Simulation summary

YGaCu2Te4 (space group P2/m, no. 10)
functional: r2SCAN+D3(BJ)-ATM
formation enthalpy: -0.54 eV atom⁻¹

Mg5Zn2O7 (space group I4/mmm, no. 139)
functional: PET-MAD-S 1.6+D3(BJ) (machine-learned potential)
G_VRH: 120.6 GPa
Hill Young's modulus E_H: 293.3 GPa
single-crystal elastic constant C11: 349.0 GPa
single-crystal elastic constant C12: 69.04 GPa
single-crystal elastic constant C13: 103.6 GPa
single-crystal elastic constant C33: 300.3 GPa

ScIn2AlN4 (space group Cmmm), -1% uniaxial strain along [001]
functional: DFT-PBEsol
energy difference ΔE with respect to the unstrained lattice: 1.192 meV/atom
uniaxial normal stress (compression negative): -3.348 GPa

Al5PAs4 (space group I-4m2, no. 119)
functional: PBEsol+D3(BJ)
harmonic mean of the directional hole effective masses: 0.263 m_e

Pt3Pd2Cu (space group P-3m1, no. 164)
functional: PET-OMAD-S (machine-learned potential)
single-crystal elastic constant C44: 40.31 GPa
Hill-averaged Poisson ratio: 0.378
polycrystalline longitudinal sound velocity: 4.294 km s⁻¹
polycrystalline transverse sound velocity: 1.900 km s⁻¹
Debye temperature from elastic constants: 263.2 K

In3Al2As5 (space group I-4m2, no. 119)
functional: DFT-PBEsol
formation enthalpy: -0.28 eV atom⁻¹

Cd2Hg4STe5 (space group P3m1, no. 156)
functional: PET-OMAD-S (machine-learned potential)
remark: without LO-TO splitting
highest-frequency Γ mode without LO–TO splitting: 261 cm-1

MoNiAl2 (space group P4/mmm, no. 123)
functional: DFT-PBEsol
formation enthalpy: -0.34 eV atom⁻¹

Ag4Al (space group Immm, no. 71)
functional: DFT-PBEsol
cell volume per atom: 16.3 Å³/atom

Mo3HfCN3 (space group P4mm, no. 99)
functional: HISS
theoretical electronic band gap: 0.00 eV

Ag4S3O3 (space group P1, no. 1), (100) biaxial strain, ε_∥ = +2%, ε_⊥ = 0
functional: DFT (r2SCAN)
min. optical phonon freq. at Γ (imag. as negative): 79.00 cm-1

Ti4Ru3Al (space group P4/mmm, no. 123)
functional: PET-OMAD-S (machine-learned potential)
formation enthalpy: -0.62 eV atom⁻¹

TaNb5N6 (space group P-62m)
functional: PET-OMat-S (machine-learned potential)
formation enthalpy: -1.08 eV atom⁻¹

Ga2TaBiO8 (space group Cmmm)
functional: DFT-PBEsol
remark: without LO-TO splitting
highest-frequency Γ mode without LO–TO splitting: 799 cm-1

Cd3Pt2Au (space group P4/mmm)
functional: DFT (r2SCAN)
unit-cell edge length a: 3.003 Å
c-axis lattice parameter: 11.70 Å
D_calc: 14.54 g/cm3
average distance from each atom to its closest neighbor: 2.858 Å
mean Cd–neighbor distance (12 nearest neighbors): 2.924 Å

SrIrO6I (space group P312)
functional: SevenNet-l3i5 (machine-learned potential)
bulk modulus B_0: 84 GPa

RbCuSeTe2 (space group C2/c)
functional: MACE-MPA-0 (machine-learned potential)
min. optical phonon freq. at Γ (imag. as negative): 34.15 cm-1

CSi3 (space group P-6m2), +1.5% biaxial strain in the (0001) plane
functional: DFT (r2SCAN)
cell volume per atom: 15.2 Å³/atom

NbMoSeTe3 (space group P3m1, no. 156), biaxial ε_∥ = +3%, (0001) plane
functional: r2SCAN+rVV10
min. optical phonon freq. at Γ (imag. as negative): 21.26 cm-1

MgHg2ZnS4 (space group R3m, no. 160)
functional: r2SCAN+D3(BJ)-ATM
m_e*: 0.13 m_e

Al5N3As2 (space group R3m, no. 160)
functional: DFT-PBEsol
D_calc: 3.836 g/cm3
average distance from each atom to its closest neighbor: 2.108 Å
unit-cell edge length a: 3.100 Å
c-axis lattice parameter: 50.98 Å
average Al-site bond length (first coordination sphere): 2.153 Å

YTi3 (space group P63/mmc, no. 194)
functional: PET-OMat-S (machine-learned potential)
cell volume per atom: 20.8 Å³/atom

Mg2Zn2S3Te (space group R3m, no. 160), biaxial ε_∥ = +0.75%, (0001) plane
functional: SevenNet-l3i5 (machine-learned potential)
cell volume per atom: 24.2 Å³/atom

TaZnGaGe (space group I-4m2, no. 119)
functional: HISS
cell volume per atom: 15.4 Å³/atom